DFT results

Compound & Case & Functional & Remark & Core-level Zr 3d5/2 binding energy (from the vacuum level of the adsorbate-free surface, calibrated to one measured line) [eV] \\
\hline
bare monoclinic ZrO2(-111) & surface Zr atom (bonded to 6 O, and to 2 Br of the adsorbate; 1.3 Å below the adsorbate-free surface's top heavy atom) beside reacted Br2 (split into Br (on Zr) and Br (on O and Zr)), coverage 0.75 per nm² & PBEsol ΔSCF on r2SCAN+rVV10 geometries & its lab check passed, but had no case like this; its calibration, in a metal, may not carry over; other products may be lower; less sure for a transition metal in a compound & 186.43 \\